## Sr2Ni3Sb4 in P-4m2
r²SCAN results
E_form: -0.60 eV per atom

## FeV(PO4)2F2 in P-1
r2SCAN+U results
E_form: -2.37 eV per atom

## FeRh4Zn2Ge in P4/mmm
r²SCAN results
E_form: -0.49 eV per atom

## tetragonal MgV2Ir3 in P4/mmm, tetragonal
r²SCAN results
E_form: -0.55 eV per atom

## K in Im-3m
r²SCAN results
E_form: 0.00 eV per atom

## orthorhombic Na4TlCl5 in Immm, orthorhombic
r2SCAN+rVV10 results
E_form: -1.92 eV per atom

## TlRuF6 in R-3m
r²SCAN results
E_form: -2.08 eV per atom

## tetragonal DyCo2B2 in I4/mmm, tetragonal
r²SCAN results
E_form: -0.54 eV per atom